First-principles data

formula & space group & system & experiment & method & remark & result \\
\hline
L10 CrPt & P4/mmm & - & - & r2SCAN, for the best-conducting or the mean polarisation & above a zero of ε1 at 0.67 eV that is too damped to count & energy of the lowest plasmon for the best-conducting or the mean polarisation 11.49 eV \\
Ti2Pd2Au & Cmcm & (110) surface & - & r2SCAN & - & surface energy 1.8 J/m2 \\
Pd$_{5}$InAs & P4/mmm & - & - & r2SCAN & - & phonon-limited resistivity at 300 K along the best direction in r2SCAN, with any correction for spin-orbit coupling 9.75 μΩ cm \\
orthorhombic CaHfO3 & Pnma & - & - & r2SCAN, averaged at 300 K, over all directions & - & mean hole mass 1.48 mₑ \\
Na$_{5}$GaGe$_{2}$ & P2$_{1}$/m & (10$\bar{1}$) surface plane & - & r2SCAN & - & surface energy 0.3 J/m2 \\
Be$_{2}$SnSiP$_{4}$ & I$\bar{4}$ & (102) surface plane & - & r2SCAN & - & surface energy 1.1 J/m2 \\
Mg8V5O16 & Cm & - & - & r2SCAN+U & - & bulk modulus 141 GPa \\
Si$_{2}$BP & Pna2$_{1}$ & - & - & HSE06 & - & computed band gap 1.1 eV \\
HgBeTe2 & I-42d & (114) surface & - & r2SCAN & - & surface energy 0.4 J/m2 \\
ScMoB4 & Pmma & - & - & r2SCAN & - & volume 9 Å³/atom \\
Ba$_{3}$Ag$_{3}$Au$_{2}$ & Cmcm & (010) surface plane & - & r2SCAN & - & surface energy 0.5 J/m2 \\
Ti3AlH3 & Pm-3n & - & - & r2SCAN & - & bulk modulus 128 GPa \\
La$_{3}$GdO & Pm$\bar{3}$m & - & - & r2SCAN+rVV10 & - & net moment 0.0 μB/atom \\
YAlC & Cmcm & - & - & r2SCAN & - & density 3.95 g/cm³; energy above competing phases 187 meV/atom; cohesive energy 5.44 eV/atom; states at Fermi level 0.19 per eV per atom \\
LaMg$_{2}$Ga$_{4}$ & Immm & - & - & r2SCAN & - & net moment 0.0 μB/atom \\
melilite-type dicalcium magnesium disilicate & - & - & - & HSE06 & - & computed least direct gap 6.77 eV \\
CoTe (cobalt(II) telluride) & P6$_{3}$/mmc & - & - & r2SCAN+rVV10 & - & bulk modulus 86 GPa \\
SrCu$_{9}$Zn$_{2}$ & I4$_{1}$/amd & - & - & r2SCAN & - & volume 14 Å³/atom \\
chalcopyrite-type zinc germanium phosphide & - & - & - & HSE06 & - & complexity factor of the electrons in HSE06 4.2; electron mass in HSE06, in the lightest direction 0.30 mₑ; electron mass in HSE06, in the heaviest direction 0.45 mₑ; least vertical distance from the electrons' band to the next, near its edge, in HSE06 0.00 eV; assured complexity factor of the electrons in HSE06 4.2; assured density-of-states mass of the electrons in HSE06 1.00 mₑ \\
N$_{2}$O (nitrous oxide) & Pnma & - & - & HSE06 & - & computed band gap 7.5 eV \\
Pt4Au5 & I4/mmm & (109) surface & - & r2SCAN+rVV10 & - & work function 5.5 eV \\
Sc2GeO5 & C2/c & - & - & DD-r2SCANH with spin-orbit coupling & - & computed band gap 7.5 eV \\
In$_{3}$Te$_{4}$ & R$\bar{3}$m & - & - & r2SCAN+rVV10 & - & bulk modulus 34 GPa \\
CuCr2S4 & Fd-3m & - & - & r2SCAN & - & bulk modulus 97 GPa \\
Ca$_{2}$Rh$_{3}$Ge & R$\bar{3}$m & - & - & linear response in r2SCAN & - & electron-phonon coupling λ 0.39 \\
Ag$_{2}$In$_{2}$Te$_{3}$S & C2 & - & - & r2SCAN+rVV10 & - & net moment 0.0 μB/atom \\
CuSn$_{2}$As$_{3}$ & Cc & - & - & r2SCAN+rVV10 & - & net moment 0.0 μB/atom \\
As$_{2}$OS$_{2}$ & P$\bar{1}$ & - & - & phonons at Γ and the response to a field (r2SCAN+rVV10) & - & static permittivity, as AMSET was given it 20.3; polar phonon's effective energy 33 meV \\
ordered SnTe$_{0.8}$S$_{0.2}$ & R3m & - & - & HSE06+D3 & - & density 6.59 g/cm³ \\
La$_{3}$Cu$_{4}$As$_{4}$O$_{2}$ & I4/mmm & - & - & r2SCAN & - & volume 18 Å³/atom \\
SrNi$_{4}$O$_{8}$ & R$\bar{3}$m & temperature: 300 & - & Boltzmann equation in PET-OMat, on a structure that the potential relaxed and DFT didn't & without scattering by spins & mean lattice thermal conductivity at 300 K by the Boltzmann equation in a learned potential 6.14 W/(m K); lattice thermal conductivity in its best direction at 300 K by the Boltzmann equation in a learned potential 7.30 W/(m K); lattice thermal conductivity in its worst direction at 300 K by the Boltzmann equation in a learned potential 3.82 W/(m K); ratio of the best direction's lattice thermal conductivity to the worst's at 300 K by the Boltzmann equation in a learned potential 1.91; mean lattice thermal conductivity with one isotope of each element at 300 K by the Boltzmann equation in a learned potential 6.23 W/(m K); lattice thermal conductivity along a at 300 K by the Boltzmann equation in a learned potential 7.30 W/(m K) \\
GeS$_{2}$ (germanium disulfide) & Ibam & - & GeS2 (orthorhombic, Fdd2): density 3.01 g/cm³ (298 K) & HSE06+D3 & - & computed least direct gap 3.29 eV; density 3.06 g/cm³; energy above competing phases 40 meV/atom \\